First-principles data

r2SCAN run on PrFeCo4 (30-31) (No. 187) finished: surface energy = 1.89 J/m²
r²SCAN+rVV10 run on chalcopyrite cadmium tin arsenide (103) finished: surface energy = 0.72 J/m²